{"formula": "α-cristobalite SiO2(101) with 4.9 single silanols per nm²", "case": "surface O atom (bonded to H and Si, and to Mo of the adsorbate; donating an H bond to O; 0.1 Å below the adsorbate-free surface's top heavy atom) beside the adsorbed product of the step O-MoCl4* + MeOH → O-MoCl3(OMe)* + HCl (earlier: MoCl5 binds at O-H and loses Cl as HCl), coverage 0.61 per nm²", "xc": "PBEsol ΔSCF on r²SCAN+rVV10 geometries", "remark": "its lab check passed, but had no case like this; the product may have lower forms", "O 1s binding energy (referenced to the vacuum level of the adsorbate-free surface, calibrated to one measured line) [eV]": 538.92, "ΔE_B(O 1s) relative to the substrate line [eV]": 0.98}
{"formula": "hydroxylated monoclinic HfO2(001), with 7.6 bridging OH per nm²", "case": "surface O atom (bonded to 2 Hf, and to Hf of the adsorbate; 0.7 Å below the adsorbate-free surface's top heavy atom) beside the adsorbed product of the step O-Hf(NEtMe)3* + H2O → O-Hf(NEtMe)2(OH)* + HNEtMe (earlier: Hf(NEtMe)4 binds at O-H and loses NEtMe as HNEtMe), coverage 0.95 per nm²", "xc": "PBEsol ΔSCF on r²SCAN+rVV10 geometries", "remark": "its lab check passed, but had no case like this; the product may have lower forms", "O 1s binding energy (referenced to the vacuum level of the adsorbate-free surface, calibrated to one measured line) [eV]": 534.89, "ΔE_B(O 1s) relative to the substrate line [eV]": -0.51}
{"formula": "Ir(111), with a quarter layer of O in fcc hollows (2×2)", "case": "surface O atom (bonded to Ir, and to W of the adsorbate; 0.8 Å above the adsorbate-free surface's top heavy atom) beside reacted WCl6 (split into Cl5W (on Ir and O) and Cl (on Ir)), coverage 0.98 per nm²", "xc": "r²SCAN ΔSCF on r²SCAN+rVV10 geometries", "remark": "its lab check passed, but had no case like this; other products may be lower", "O 1s binding energy (referenced to the Fermi level, calibrated to one measured line) [eV]": 530.60}
{"formula": "hydroxyl-terminated α-Al2O3(0001) at a bridging OH coverage of 15.3 nm⁻²", "case": "O atom (in C8H10O2Ru; bonded to C; one of 2 alike) of the adsorbed product of the step Ru(dmbd)(CO)3 → Ru(dmbd)(CO)2* + CO (dmbd = 2,3-dimethylbutadiene), adsorption density 0.73 nm⁻²", "xc": "PBEsol ΔSCF on r²SCAN+rVV10 geometries", "remark": "its lab check passed, but had no case like this; the product may have lower forms", "O 1s binding energy (referenced to the vacuum level of the adsorbate-free surface, calibrated to one measured line) [eV]": 537.68, "ΔE_B(O 1s) relative to the substrate line [eV]": 3.34}
{"formula": "Si(100)(2×1) with 0.5 ML OH and 0.5 ML H paired on each dimer, with OH confined to one side of the row", "case": "surface O atom (bonded to H and Si, and to Mg of the adsorbate; donating an H bond to O; level with the adsorbate-free surface's top heavy atom) beside intact adsorbed MgCp2, adsorption density 0.85 nm⁻²", "xc": "r²SCAN ΔSCF on r²SCAN+rVV10 geometries", "remark": "its lab check passed, but had no case like this", "O 1s binding energy (referenced to the vacuum level of the adsorbate-free surface, calibrated to one measured line) [eV]": 536.70}